## clean, 2×1-reconstructed (001) face of silicon, band of the Si-P stretch of PH2 bonded to Si (mixed with the motion of the slab's own bonds; one mode per cell) at the reacting site after the step PH3(g) → PH2* + H* (at the two atoms of one dimer (bare Si and bare Si)), slab model with a cell area of 2.4 nm²
PBEsol results
remark: the product may have lower forms
harmonic frequency: 454 cm⁻¹

## α-quartz O₂Si in P3₂21, defect pair of a C-for-O substitution and a C-for-Si substitution, charge +1, C1 symmetry, local vibrational mode: the highest of 3
r2SCAN results
remark: its lab check passed, but had no case like this
harmonic vibrational frequency: 1500 cm⁻¹
harmonic LVM frequency ω of the doubly ¹³C-labeled defect (both ¹²C replaced): 1463 cm⁻¹